Simulation summary

crystal & symmetry & method & E_f [eV per atom] \\
\hline
Ca2 Ge1 Zn3 & Pmc2₁, no. 26 & DFT (r2SCAN) & -0.46 \\
F6 K1 Na2 Np1 & R3, no. 146 & DFT (r2SCAN) & -3.38 \\
RbKCdF4 & I4mm & DFT (r2SCAN) & -2.75 \\
As1 Ge2 Te6 & C2/c, no. 15 & r²SCAN+rVV10 & 0.06 \\